Simulation summary

PdSb3 (space group Im-3) | r2SCAN+rVV10 | shear modulus μ 30.2 GPa | elastic modulus 80.4 GPa | ν 0.33 | D_calc 7.40 g/cm³ | bulk modulus −V(∂P/∂V) 80.0 GPa | A^U 0.32
La5CO4 (space group Immm) | DFT (r2SCAN) | interband contribution to ε_2 at 3 eV 2.6 | interband contribution to ε_2 at 5 eV 2.7
Rb2CdBr3Cl (space group Immm) | r2SCAN+rVV10 | energy above the convex hull 17 meV per atom | E_coh 2.94 eV per atom | D_calc 3.88 g/cm³
Tb2O2Se (space group P-3m1) | DFT (r2SCAN) | CBM effective mass 0.63 m₀
CaB4 (space group P4/mbm) | DFT (r2SCAN) | mean atoms-in-molecules (AIM) basin volume for Ca 12.2 Å³ | mean atoms-in-molecules (AIM) basin volume for B 10.0 Å³
La2Ni3RhAs4 (space group P-4m2) | DFT (r2SCAN) | stiffness coefficient c11 195 GPa | stiffness coefficient c12 85.8 GPa | stiffness coefficient c13 95.6 GPa | stiffness coefficient c33 180 GPa | stiffness coefficient c44 75.7 GPa | stiffness coefficient c66 41.3 GPa
TmAu3Al7 (space group R-3c) | DFT (r2SCAN) | stiffness coefficient c11 184 GPa | stiffness coefficient c12 76.7 GPa | stiffness coefficient c13 69.5 GPa | stiffness coefficient c33 243 GPa | stiffness coefficient c44 81.7 GPa | stiffness coefficient c14 -2.1 GPa
BaEuH2Br2 (space group P4mm) | DFT (r2SCAN) | centre of gravity of the occupied H 1s states with respect to the top of the valence band -3.54 eV | 4p orbital population per Br atom (occupied states) 5.6 | centre of gravity of the occupied Br 4p states with respect to the top of the valence band -4.94 eV
PbSc2S4 (space group Pnma) | DFT (r2SCAN) | bulk modulus −V(∂P/∂V) 72.8 GPa
Cs2LiAlP2 (space group Ibam) | r2SCAN+rVV10 | hole density-of-states effective mass 5.0 m₀ | N_V (300 K) 2.8e+20 cm^-3 | energy spacing of the two uppermost valence bands 0.33 eV
LiNi2TeO6 (space group R3) | r2SCAN+U shifted to the HSE06 gap | real part of the refractive index at 589 nm with the electric field perpendicular to c 2.49 | refractive index n_c at 589 nm 2.34
Zn2CrN3 (space group Cmc21) | DFT (r2SCAN) | ⟨q_Bader⟩(Zn) 1.16 e | ⟨q_Bader⟩(Cr) 1.79 e | ⟨q_Bader⟩(N) -1.37 e